First-principles data

Q: What does r²SCAN+rVV10 give for the etch step (*Si)3SiH + HCl(g) → (*Si)3SiCl + H2(g) (HCl replacing H) on (111) surface of silicon with one H atop every top-layer Si atom (surface area of 1.15 nm² per cell)?
A: The Si-Cl separation at the saddle point (bond formed in the reaction) is 2.68 Å, the H-H distance at the transition state (a bond that the reaction forms) is 0.88 Å, the Cl-H separation at the saddle point (bond broken in the reaction) is 1.74 Å, the Si-H separation at the saddle point (bond broken in the reaction) is 1.76 Å and the lower bound on the imaginary frequency of the transition state is 720 1/cm.